* Cu2La3Ni7 (C2/m), (100) facet, 8.2 Å thick layer: SevenNet-0 (machine-learned potential) surface formation energy 1.2 J m-2
* MgSnF6 (R-3), (11-20) surface, 5.3 Å film: HSE12 (remark: doubtful: it includes the strain energy of another functional's geometry) surface formation energy 0.6 J m-2
* AlI4Na (I-4), (100) facet, 17.8 Å thick layer: HISS+SOC (remark: doubtful: it includes the strain energy of another functional's geometry) surface formation energy 0.0 J m-2
* CaCl6CsMn (C2), (100) facet, 10.4 Å thick layer: HSE12 (remark: doubtful: it includes the strain energy of another functional's geometry) surface formation energy 0.1 J m-2